RhAl(110)/O-terminated α-quartz SiO2(0001) coincidence interface with Cl substituted on Al sites, one solute per 1.25 nm² of interface, lattice-matched at 10:6 surface cells with a 0° twist, mismatch strain of 0.9% and -1.1% taken up by SiO2 by r2SCAN (remark: not checked against measurements; an idealized interface, with no sites tried inside the SiO2; the partner has distorted; a lower structure may exist; a lower, rearranged form isn't counted; the conductor would break within itself first; the fracture surfaces are metastable; the bare oxygen-rich face may have a lower form) => fracture-surface segregation energy of a substitutional solute relative to bulk RhAl, solute on the RhAl side (negative if bound) -6.82 eV